First-principles data

Formula & Symmetry & Theory & Result \\
\hline
Mn2Co2NiRhGa2 & P-4m2 & r²SCAN & manganese 3d density of states at the Fermi energy per eV per manganese atom 0.36; cobalt 3d density of states at the Fermi energy per eV per cobalt atom 0.40; nickel 3d density of states at the Fermi energy per eV per nickel atom 0.19; rhodium 4d density of states at the Fermi energy per eV per rhodium atom 0.43; gallium 4s density of states at the Fermi energy per eV per gallium atom 0.022; gallium 4p density of states at the Fermi energy per eV per gallium atom 0.19 \\
YMoSi & Pnma & r²SCAN & yttrium 4d density of states at the Fermi energy per eV per yttrium atom 0.56; molybdenum 4d density of states at the Fermi energy per eV per molybdenum atom 0.79; silicon 3p density of states at the Fermi energy per eV per silicon atom 0.12 \\
CrNiN$_{2}$ & I-42d, #122 & r²SCAN & nickel 3d density of states at the Fermi energy per eV per nickel atom 0.42; chromium 3d density of states at the Fermi energy per eV per chromium atom 0.36; nitrogen 2p density of states at the Fermi energy per eV per nitrogen atom 0.12 \\
Pt$_{5}$ZrSb & P4/mmm, #123 & r²SCAN & zirconium 4d density of states at the Fermi energy per eV per zirconium atom 0.39; platinum 5d density of states at the Fermi energy per eV per platinum atom 0.29; antimony 5s density of states at the Fermi energy per eV per antimony atom 0.12; antimony 5p density of states at the Fermi energy per eV per antimony atom 0.24 \\
La4As2PS & P2/m & r2SCAN+rVV10 & lanthanum 5d density of states at the Fermi energy per eV per lanthanum atom 0.37; lanthanum 4f density of states at the Fermi energy per eV per lanthanum atom 0.053; arsenic 4s density of states at the Fermi energy per eV per arsenic atom 0.001; arsenic 4p density of states at the Fermi energy per eV per arsenic atom 0.064; phosphorus 3p density of states at the Fermi energy per eV per phosphorus atom 0.064; sulfur 3p density of states at the Fermi energy per eV per sulfur atom 0.035 \\
Mg6In5Sb & P2/m & r²SCAN & indium 5s density of states at the Fermi energy per eV per indium atom 0.11; indium 5p density of states at the Fermi energy per eV per indium atom 0.44; antimony 5s density of states at the Fermi energy per eV per antimony atom 0.059; antimony 5p density of states at the Fermi energy per eV per antimony atom 0.32 \\
Y$_{2}$YbSe$_{4}$ & Pnma, #62 & r2SCAN+rVV10 & ytterbium 5d density of states at the Fermi energy per eV per ytterbium atom 0.007; ytterbium 4f density of states at the Fermi energy per eV per ytterbium atom 2.62; yttrium 4d density of states at the Fermi energy per eV per yttrium atom 0.011; selenium 4p density of states at the Fermi energy per eV per selenium atom 0.005 \\
Ba8Ag2Al & Cm & r²SCAN & barium 5d density of states at the Fermi energy per eV per barium atom 0.88; silver 4d density of states at the Fermi energy per eV per silver atom 0.022; aluminum 3p density of states at the Fermi energy per eV per aluminum atom 0.89 \\